Q: What does r2SCAN give for ZrPbO3 in Amm2 (under biaxial strain of +0.8% in the (010) plane)?
A: The longest Zr bond length in the first coordination shell is 2.222 Å and the lattice strain perpendicular to the (010) planes is -0.605 %.